- hydrogenated amorphous silicon carbide (SiC:H) with 42% H (modelled as Si40C44H60), reaction Si-Si + CH3OH → Si-OCH3 + H-Si of one molecule with one Si-Si bond, at one 2.47 Å bond picked as typical, with the attacked Si bonded to 3 C and 1 Si, and the leaving Si to 3 C and 1 Si at angles of 94°, 119° and 126° to the bond: r²SCAN on r²SCAN+rVV10 geometries (remark: not checked against measurements; the glass is a bond-switching model) ΔE(free molecule + empty glass → pre-reaction complex) 2.40 eV
- theta-Al2O3 in C2/m, Si on Al's site next to Si on Al's site, charge +1, spin 1/2, on the Al site with 4 O at a mean 1.77 Å and the Al site with 4 O at a mean 1.77 Å, about Cs symmetry, nucleus: Al with 6 O at 1.86 to 2.06 Å, 3.43 Å from the atom with the most spin, mean of 2 alike: HSE06 (remark: this charge is never the stable one; the isotropic part lacks core polarization) smallest-magnitude principal value of the ²⁷Al hyperfine tensor 18.1 MHz, principal ²⁷Al hyperfine coupling of second-largest magnitude 18.2 MHz, principal ²⁷Al hyperfine coupling of largest magnitude 22.1 MHz
- the aqueous equilibrium [Pt(C3H2O4)(H2O)2] + C3H2O4²⁻ ⇌ [Pt(C3H2O4)2]²⁻ + 2 H2O, ligand, in any protonation state: malonate: LC-ωPBE-D3(BJ)/SMD//B3LYP-D4 with no outer waters (remark: the same calculation in ωB97M-V/SMD missed its lab check; the method's mean absolute error on like measurements is 10.4 log units; a structure keeps a stray imaginary mode) log K for binding at 25 °C 18.2
- aqueous cleavage of the Si-O bond of Si(OPO(OH)2)(OSiH3)2-OSiH3 (a cluster model of SiO2) by H3PO4, associative pathway, 3 additional explicit waters, etchant concentration 1 mol/L: ωB97M-V/C-PCM//B3LYP-D4 (remark: this method missed its lab check) free energy of activation ΔG_act (25 °C, max. rise from reactants or any prior minimum) 46.6 kJ/mol, log10 of the Eyring rate constant per bond (s⁻¹) at 25 °C and 1 M etchant 4.6